Calculated properties

Ag2CdSnSe2S2 (space group Fmm2) by r²SCAN+rVV10 => effective electron mass in the a direction 0.083 m0, electron effective mass me* along the b direction 0.090 m0, electron effective mass along c 0.12 m0
Cu₂MnZr₈(PO₄)₁₂ (space group P1̄) by r²SCAN+U => electron effective mass me* (16° off the b-axis) 6.3 m0, effective mass of electrons at an angle of 14° to the crystallographic a axis 18 m0
La₃Si₂O₇Cl₃ (space group P2₁) by r2SCAN => electron effective mass me* along the b direction 13 m0
C₁₁H₁₃N₅ (space group C2/c) by r²SCAN+rVV10 => electron effective mass at 28° from [101̄] 1.4 m0, electron effective mass me* along the b direction 1.9 m0, electron effective mass at 19° from [101] 2.9 m0